Calculated properties

RbUO<sub>3</sub>Cl (P2<sub>1</sub>/m, monoclinic) by r²SCAN => m<sub>e</sub>* (DOS) 21 m0, conduction-band effective DOS at 300 K 2.4e+21 cm^-3, CB1–CB2 separation 0.00 eV, hole eff. mass 5.3 m0, hole density-of-states effective mass 5.7 m0, N<sub>V</sub> (300 K) 3.5e+20 cm^-3
CoHf3S6 (R-3) by r²SCAN => magnitude of m<sub>s</sub>(Co) with SOC 1.82 μ_B, net spin magnetisation including spin-orbit coupling 1.75 μB per formula unit
TiVMo (Imma, orthorhombic) by r²SCAN => elastic constant C<sub>44</sub> 59.2 GPa, elastic constant C<sub>55</sub> 43.0 GPa, elastic constant C<sub>66</sub> 48.1 GPa
NaUO<sub>2</sub>Br<sub>2</sub> (Amm2, orthorhombic) by r²SCAN+U shifted to the HSE06 gap => n (E ∥ a, λ = 589 nm) 1.86, index of refraction along b at a wavelength of 589 nm 1.86, n<sub>c</sub>(589 nm) 1.85
Y4Ru3Au (P4/mmm) by r²SCAN => imaginary part of the dielectric constant due to interband transitions at 0.5 eV 81, imaginary part of the dielectric constant due to interband transitions at 0.75 eV 48, imaginary part of the dielectric constant due to interband transitions at 1 eV 33, imaginary part of the dielectric constant due to interband transitions at 1.25 eV 19, imaginary part of the dielectric constant due to interband transitions at 1.5 eV 21, imaginary part of the dielectric constant due to interband transitions at 2 eV 12
Ho-Fe-Al compound HoFe4Al8 (I4/mmm) by r²SCAN => elastic constant C<sub>11</sub> 285 GPa, elastic constant C<sub>12</sub> 37.2 GPa, elastic constant C<sub>13</sub> 42.9 GPa, elastic constant C<sub>33</sub> 268 GPa, elastic constant C<sub>44</sub> 72.4 GPa, elastic constant C<sub>66</sub> 78.8 GPa
KBa2LaF8 (I-4m2) by r²SCAN => 4f-projected electron count per La site in the occupied bands 0.2, barycentre of the filled part of the La 4f band referenced to the valence band edge E<sub>v</sub> -0.65 eV, 2p-projected electron count per F site in the occupied bands 5.7, barycentre of the filled part of the F 2p band referenced to the valence band edge E<sub>v</sub> -0.74 eV
AuAs<sub>2</sub> (Pnnm, orthorhombic) by r²SCAN => unscreened free-electron (Drude) plasma energy 5.35 eV, smallest principal Drude plasma energy ħω_p 4.91 eV, lowest plasmon energy 17.59 eV, solar absorptance at zero transmittance 41 %, luminous transmittance of a 10 nm thick film 18 %, bandwidth of hyperbolic dispersion 0.00 eV
C13H11N3O2 (Cc) by r²SCAN with spin–orbit coupling => r2SCAN band gap with spin-orbit coupling 1.62 eV
La<sub>6</sub>RuI<sub>10</sub> (P-1, triclinic) by r²SCAN+rVV10 => calculated E<sub>g</sub> 0.31 eV
Hf<sub>4</sub>SnAsN<sub>2</sub> (P-6m2, hexagonal) by r²SCAN => interband ε<sub>2</sub> averaged over 800–2500 nm 33
SrMgZn<sub>2</sub>Ga (I4mm, tetragonal) by r²SCAN => average net Bader charge per Sr atom 1.33 e, average net Bader charge per Mg atom 1.20 e, average net Bader charge per Zn atom -0.79 e, average net Bader charge per Ga atom -0.96 e
Ta<sub>3</sub>Al<sub>2</sub>Si<sub>4</sub> (C2, monoclinic) by r²SCAN => PDOS(E<sub>F</sub>) of tantalum 5d orbitals per eV per atom of Ta 0.31, PDOS(E<sub>F</sub>) of aluminum 3p orbitals per eV per atom of Al 0.069, PDOS(E<sub>F</sub>) of silicon 3p orbitals per eV per atom of Si 0.059
CaLaAuTe<sub>3</sub> (Cmcm, orthorhombic) by r²SCAN+rVV10 => elastic constant C<sub>44</sub> 6.4 GPa, elastic constant C<sub>55</sub> 20.7 GPa, elastic constant C<sub>66</sub> 17.0 GPa
CrCoNiRh (Pmmm, orthorhombic) by r²SCAN => magnetization M 0.06 Bohr magnetons per atom
C<sub>10</sub>H<sub>14</sub>F<sub>6</sub>N<sub>2</sub>O<sub>4</sub>V<sub>2</sub> (P-1, triclinic) by r²SCAN+rVV10 => ΔE<sub>f</sub> -1.01 eV atom⁻¹
CsPuNbO<sub>6</sub> (Imma, orthorhombic) by r²SCAN+U => largest local spin moment inside an integration sphere 2.12 μ_B, energy change from the most favourable altermagnetic order to the most favourable competing order -3.1 meV per magnetic atom
LaAgGa5 (P4/mmm) by r²SCAN => average net Bader charge per La atom 1.27 e, average net Bader charge per Ag atom -0.60 e, average net Bader charge per Ga atom -0.13 e
Li<sub>2</sub>Ba<sub>2</sub>CeO<sub>5</sub> (C2/m, monoclinic) by r²SCAN => elastic constant C<sub>44</sub> 50.7 GPa, elastic constant C<sub>55</sub> 46.9 GPa, elastic constant C<sub>66</sub> 36.1 GPa, elastic constant C<sub>15</sub> 3.8 GPa, elastic constant C<sub>25</sub> 7.6 GPa, elastic constant C<sub>35</sub> -5.7 GPa
MnRh<sub>6</sub>Pt (P4/mmm, tetragonal) by r²SCAN => largest local spin moment inside an integration sphere 3.74 μ_B
Ba<sub>2</sub>MgRhO<sub>6</sub> (Fm-3m, cubic) by r²SCAN => effective mass of electrons 1.00 m0
Ca<sub>2</sub>IrIn<sub>8</sub> (P4/mmm, tetragonal) by r²SCAN => nearest-neighbour bond length d(Ir–In) 2.77 angstrom, d<sub>NN</sub>(In–In) 2.97 angstrom, nearest-neighbour bond length d(Ca–In) 3.24 angstrom
Ag<sub>6</sub>NpCl<sub>12</sub> (R-3, rhombohedral) by r²SCAN+U => magnetization M 0.16 Bohr magnetons per atom
NbNiCuZn (F-43m, cubic) by r²SCAN => wavelength of the dip in R(λ) 740 nm, dip reflectance 49 %
KAmO3 (Pm-3m) by r²SCAN => average net Bader charge per K atom 0.85 e, average net Bader charge per Am atom 2.47 e, average net Bader charge per O atom -1.11 e
ZnF2·2H2O (C2/m) by r²SCAN+rVV10 => effective mass of electrons 0.48 m0
Ag<sub>7</sub>Al<sub>2</sub> (P-3m1, trigonal) by r²SCAN => density of states at the Fermi level 0.27 per eV per atom
ZrCo<sub>2</sub>SiB (I4mm, tetragonal) by r²SCAN => bandwidth of hyperbolic dispersion 0.00 eV, interband ε<sub>2</sub> averaged over 800–2500 nm 31
GdCoSi (P4/nmm) by r²SCAN => nearest-neighbour bond length d(Co–Si) 2.30 angstrom, nearest-neighbour bond length d(Gd–Si) 2.95 angstrom
NaReCl<sub>6</sub> (C2/m, monoclinic) by HSE06 => calculated E<sub>g</sub> 1.08 eV
C<sub>5</sub>H<sub>8</sub>ClN<sub>3</sub> (C2/m, monoclinic) by HSE06 => calculated E<sub>g</sub>^dir 3.84 eV, calculated band gap including spin-orbit coupling 3.72 eV
Cs<sub>2</sub>RbV<sub>3</sub>F<sub>12</sub> (P-1, triclinic) by HSE06 => calculated E<sub>g</sub>^dir 3.34 eV